Simulation summary

monoclinic lanthanum orthoniobate [P2/c]
functional: MACE-MPA-0 (machine-learned potential)
formation energy per atom: -3.3 eV atom⁻¹

bcc elemental iron (001) surface [Im3̄m], 11.2 Å film
functional: DFT (PBEsol)
total magnetic moment per atom: 2.4 μB/atom

Hf3VO8 [C222]
functional: DFT-LDA
volume per atom: 13 Å³/atom

tetragonal LiBeAs (100) surface [P4/nmm], 11.3 Å film
functional: PET-OMat-S (machine-learned potential)
surface energy per unit area: 0.6 J m⁻²

tetragonal Cs₂Ca₂BrCl₅ [I4/mmm]
functional: DFT (PBE)
volume per atom: 34 Å³/atom

monoclinic FeCoNi [P2/m]
functional: DFT (PBE)
average DOS within approximately ±0.2 eV of the Fermi level: 0.824 states/eV per atom
spin polarisation near the Fermi level: -62.58 %
highest spin moment of any atom: 2.649 μ_B

monoclinic Ge₂Si₃ [C2/m], P atom occupying a Ge lattice site (next to 4 Ge), 1 in 12
functional: r²SCAN+rVV10
computed widest DOS gap near the Fermi level E_F: 0.700 eV
computed ε(lowest unoccupied) − ε(highest occupied): 0.000 eV

orthorhombic AgTaS₃ [Cmcm], P atom occupying a S lattice site (4-fold site), 8.33% P
functional: DFT-LDA
average DOS within approximately ±0.4 eV of the Fermi level: 0.182 states/eV per atom